Calculated properties

## Ta6Mo5Pt (Immm)
r²SCAN results
formation energy: -0.31 eV per atom

## Y2Sc3Ru2 (C2/m)
r²SCAN results
formation energy: -0.36 eV per atom

## CaMgSi2 (Pnma)
r²SCAN results
formation energy: -0.38 eV per atom

## CaAgGa2Al (I-4m2)
r²SCAN results
formation energy: -0.40 eV per atom

## Sr2Ag4SnSb3 (P-4m2)
r2SCAN+rVV10 results
formation energy: -0.49 eV per atom

## CeGdPt6 (P4/mmm)
r²SCAN results
formation energy: -1.02 eV per atom

## FePtO4 (I41md)
r2SCAN+U results
formation energy: -1.04 eV per atom

## LiGaGeO4 (R-3)
r²SCAN results
formation energy: -2.04 eV per atom

## Pt8Cu2Ga (C2/m)
r²SCAN results
formation energy: -0.22 eV per atom

## Ag3SbTe3 (R3c)
r2SCAN+rVV10 results
formation energy: -0.05 eV per atom

## TbFe2Al10 (Cmcm)
r²SCAN results
formation energy: -0.31 eV per atom

## InH3Br6 (R-3)
r2SCAN+rVV10 results
formation energy: -0.51 eV per atom

## MgTa4Rh5 (P4/mmm)
r²SCAN results
formation energy: -0.51 eV per atom

## TlAc3O6 (Cmc21)
r²SCAN results
formation energy: -2.93 eV per atom

## Pd4Au3Pb (I4/mmm)
r²SCAN results
formation energy: -0.19 eV per atom

## KAgSbSe3 (P21/m)
r2SCAN+rVV10 results
formation energy: -0.51 eV per atom

## Ba3YTe4 (Cmmm)
r2SCAN+rVV10 results
formation energy: -1.93 eV per atom

## Sr2CaAg3 (P-3m1)
r²SCAN results
formation energy: -0.23 eV per atom

## Li2SiF6 (P42/mnm)
r²SCAN results
formation energy: -3.38 eV per atom
expt.: Li2SiF6 (P321): formation enthalpy -2880 kJ/mol (298.15 K)

## NaVCl3 (C2/c)
r2SCAN+U results
formation energy: -1.77 eV per atom

## Ca2MgPt2Sn3 (Cm)
r²SCAN results
formation energy: -0.82 eV per atom

## Y4SbAs2 (Cmcm)
r2SCAN+rVV10 results
formation energy: -1.43 eV per atom

## NaPdPaTe3 (Cmcm)
r2SCAN+rVV10 results
formation energy: -0.95 eV per atom

## AcMg2VN4 (Pmn21)
r²SCAN results
formation energy: -1.23 eV per atom